Computed values

- cassiterite (tin dioxide), substitutional Pd on the Sn site (Pd(Sn)), charge +1, spin 1/2, about C2v symmetry, nucleus: Sn with 6 O at 2.02 to 2.27 Å, 2.27 Å from the atom with the most spin, mean of 2 alike: HSE06 (remark: the isotropic part lacks core polarization) tin-119 hyperfine tensor eigenvalue with the smallest absolute value 60.5 MHz, intermediate-magnitude principal value of the ¹¹⁹Sn hyperfine tensor 65.1 MHz, largest-magnitude principal value of the ¹¹⁹Sn hyperfine tensor 75.4 MHz